| Formula | Space group | System | Method | Remark | Result |
|---|---|---|---|---|---|
| pristine Si(100) in the p(2×2) buckled-dimer reconstruction after an uptake of 1.7 F atoms nm⁻² | - | recoil ejection of SiF from the surface, center-of-mass impulse on SiF along the outward normal, with its Si atom 1.51 Å below the highest atom and 3 Si-Si bonds to the substrate, cell area 1.18 nm², T = 0 K | r2SCAN | on a coarse k-mesh that may miss the band edges | calculated band gap E_g of the slab prior to recoil 0.62 eV |
| (311)-oriented MgO surface | Fm-3m | 16.4 Å thick slab, stepped cut, 5.14 × 5.93 Å surface cell, γ = 107° | r2SCAN | may depend on the slab's thickness; on a k-mesh that may miss the band edges | calculated band gap E_g of the slab (surface states included) 2.89 eV |
| AlN | P63mc | cleavage through a sheet of Mg on Al sites in the (10-10) plane, wurtzite structure, 1.62 Mg per nm² or 1 per 4 primitive cells of the plane, neutral cell, cut between atomic planes 1.79 Å apart, with Al and N outermost on both sides, with Mg on the relaxed surface after cleaving | r2SCAN | may depend on the slab's thickness; on a k-mesh that may miss the band edges | calculated band gap E_g of the slab (surface states included) 1.25 eV |
| α-quartz SiO2(10-10) with 7.6 vicinal silanols per nm² | - | recoil ejection of H from the surface, momentum imparted along the outward normal to the topmost atom, H, held to the surface by 1 H-O bond, 1.31 nm² surface cell at 0 K | r2SCAN | on a coarse k-mesh that may miss the band edges | calculated band gap E_g of the slab prior to recoil 6.52 eV |